DFT results

With r2SCAN+rVV10, we obtain for AgBi3Se5 (space group C2/m) an electron effective mass of 0.26 mₑ.

Calculations on Ce₃Si₂S₈Br (space group C2/c, No. 15) with DFT (r2SCAN) yield a DOS effective mass m_d* of the conduction band of 28 mₑ, a CB effective density of states at room temperature of 3.7e+21 per cm³, an energy separation to the next conduction band of the same spin of 0.00 eV, a spin splitting between the conduction band edges of 0.03 eV, a hole DOS effective mass of 25 mₑ and a N_v at room temperature of 3.1e+21 per cm³.

Calculations on intermetallic Sc₃Co (space group Pnma, No. 62) with DFT (r2SCAN) yield a Sc 3d electron count per atom (filled states) of 1.9, a band center ε_3d − E_F of occupied Sc states of -1.36 eV, a Co 3d electron count per atom (filled states) of 8.0 and a band center ε_3d − E_F of occupied Co states of -1.73 eV.

With DFT (r2SCAN), we obtain for Eu₂Mo₃O₁₀(SeO₃)₂·H₂O (space group P2₁/m, No. 11) a plasma frequency ω_p of 0.20 eV, a v_F,rms of 0.42 ×10⁵ m/s, a figure of merit ρ_0λ of 710 ×10⁻¹⁶ Ω m², a minimum plasma frequency of 0.07 eV, a Drude plasma energy (maximum over directions) of 0.24 eV and a resistivity–mean free path product along the best axis of 528 ×10⁻¹⁶ Ω m².

With DFT (r2SCAN), we obtain for LaHfSbO₆ (space group P312, No. 149) an in-plane (ab) electron effective mass of 0.52 mₑ and an electron effective mass along the c axis of 0.73 mₑ.

Calculations on intermetallic Sc₃Co₈Zn (space group R3m, No. 160) with DFT (r2SCAN) yield a Sc 3d electron count per atom (filled states) of 2.0, a band center ε_3d − E_F of occupied Sc states of -2.31 eV, a Co 3d electron count per atom (filled states) of 7.8, a band center ε_3d − E_F of occupied Co states of -2.65 eV, a Zn 3d electron count per atom (filled states) of 10 and a band center ε_3d − E_F of occupied Zn states of -7.38 eV.

Calculations on Cs₂WBr₂F₄ (space group I4/mmm, No. 139) with r2SCAN+U+rVV10 shifted to the HSE06 gap yield a static index of refraction (electronic only) of 1.75, a high-frequency dielectric constant of 3.05, an optical constant n at 589 nm of 1.78, a long-wavelength birefringence of 0.158, a birefringence Δn at 589 nm of 0.187 and an absorption threshold for vertical transitions at α = 1 μm⁻¹ of 3.88 eV.

Calculations on the rubidium sodium cerium selenide Rb₃NaCe₂Se₆ (space group C2/m, No. 12) with r2SCAN+rVV10 shifted to the HSE06 gap yield a static index of refraction (electronic only) of 2.37, a high-frequency dielectric constant of 5.61, an optical constant n at 589 nm of 2.99, a long-wavelength birefringence of 0.205, a birefringence Δn at 589 nm of 0.655 and an absorption threshold for vertical transitions at α = 1 μm⁻¹ of 2.16 eV.

With DFT (r2SCAN), we obtain for Pd12AuIn3 (space group P4/mmm) a Fermi-level density of states of 0.69 per eV per atom.

Calculations on intermetallic Ag₂Ga₅ (space group R-3m, No. 166) with DFT (r2SCAN) yield a closest Ag–Ga contact distance of 2.71 Å and a NN Ga–Ga separation of 2.78 Å.

Calculations on the iron germanide Fe₁₅Ge (space group Cmmm, No. 65) with DFT (r2SCAN) yield a Fermi-level density of states of 0.50 per eV per atom.

With r2SCAN+rVV10, we obtain for C24H20N6O2 (space group P-1) an elastic constant C11 of 23.3 GPa, an elastic constant C12 of 8.8 GPa, an elastic constant C13 of 9.5 GPa, an elastic constant C22 of 34.4 GPa, an elastic constant C23 of 18.4 GPa and an elastic constant C33 of 32.5 GPa.